- m-hafnium dioxide, Zr–La defect pair (Zr_Hf–La_Hf), q = -1: DFT (r2SCAN) (remark: such values missed their lab check) initial-state O 1s BE shift vs. pristine bulk (one atom, 4.3 Å from defect center) -0.31 eV
- HfZrO₄ (hafnium zirconate) (space group #7), Ta–Ga defect pair (Ta_Hf–Ga_Hf), 0 charge state, polar o-phase, Hf and Zr ordered on alternate (001) planes: DFT (r2SCAN) (remark: such values missed their lab check) initial-state O 1s core-level binding energy shift relative to the pristine crystal, averaged over 2 atoms at 2.9 Å from the defect center (higher value of 2 inequivalent site types at that distance) 0.29 eV, initial-state O 1s BE shift vs. the perfect crystal (avg. of 2 atoms, 3.3 Å from defect center) -0.01 eV, initial-state O 1s BE shift vs. pristine bulk (one atom, 3.4 Å from defect center) 0.04 eV, initial-state O 1s BE shift vs. pristine bulk (one atom, 3.7 Å from defect center) 0.53 eV, initial-state O 1s BE shift vs. pristine bulk (one atom, 3.8 Å from defect center) -0.12 eV, initial-state O 1s BE shift vs. pristine bulk (one atom, 4.9 Å from defect center) 0.03 eV